First-principles data

Formula & System & Functional & Remark & Result \\
\hline
a free-standing (100) film of 8 cation layers cut from tetragonal (P42/nmc) Hf0.5Zr0.5O2 & indexed on a 3.6 × 3.6 × 5.2 Å cell, Hf and Zr in alternate planes, with 5 H2O taken up on each face per 37 Å² cell & r2SCAN+rVV10 & not checked against measurements; it may have no barrier to the lower form; only metastable & effective CN in cation plane 1, numbered from the surface inward and averaged over both faces 6.2; effective CN in cation plane 2, numbered from the surface inward and averaged over both faces 6.8; effective CN in cation plane 3, numbered from the surface inward and averaged over both faces 6.7; effective CN in cation plane 4, numbered from the surface inward and averaged over both faces 6.7 \\
P-3m1 hexagonal La₂O₃ (011̄1) film, free-standing, 6 cation layers & hkl for a 3.9 × 3.9 × 6.1 Å cell, 2×1 in-plane cell, +3 HF per face per 55 Å² & r2SCAN+rVV10 & not checked against measurements & effective CN in cation plane 1, numbered from the surface inward and averaged over both faces 6.2; effective CN in cation plane 2, numbered from the surface inward and averaged over both faces 6.0; effective CN in cation plane 3, numbered from the surface inward and averaged over both faces 5.9 \\